[DFT (r2SCAN)] tetragonal intermetallic NbNi2Al (P4/mmm): density of states N(E) averaged over approximately EF ± 0.2 eV = 0.674 states/eV per atom, average Fermi velocity = 4.304 10⁵ m/s, unscreened plasma energy averaged over polarisation directions = 6.143 eV, basal-plane Drude plasma energy ħω_p = 6.655 eV, orientationally averaged ρλ figure of merit = 7.519 10⁻¹⁶ Ω m², basal-plane ρλ = 6.295 10⁻¹⁶ Ω m²
[DFT (r2SCAN)] cubic intermetallic MgYFe4 (F-43m): density of states N(E) averaged over approximately EF ± 0.2 eV = 0.710 states/eV per atom, spin polarization ratio near the Fermi energy = -58.32 %, largest local spin magnetic moment μ_spin = 2.703 μB
[HSEsol] C54 TiSi2, under uniaxial strain of +2.4% in the [100] direction: density of states N(E) averaged over approximately EF ± 0.2 eV = 0.265 states/eV per atom, strain energy per atom = 7.471 meV atom⁻¹, σ (uniaxial, tension positive) = 7.319 GPa
[DFT (r2SCAN)] tetragonal intermetallic BaAu2Ga2 (I4/mmm), +2.25% strain along the [001] axis, no transverse cell relaxation: density of states N(E) averaged over approximately EF ± 0.2 eV = 0.523 states/eV per atom, strain energy per atom = 2.571 meV atom⁻¹, σ (uniaxial, tension positive) = 1.480 GPa